Calculated properties

| Formula | Space group | Case | Method | Total-energy difference E − E(ordered Pc) [meV atom⁻¹] |
|---|---|---|---|---|
| ordered Mg₀.₂₅Zn₀.₇₅O | Pm, #6 | - | PBEsol | 0.156 |
| ordered Ta₀.₅Nb₀.₅P | P1, #1 | chemically ordered, Cm | PET-MAD-S 1.6+D3(BJ) (machine-learned potential) | -2.855 |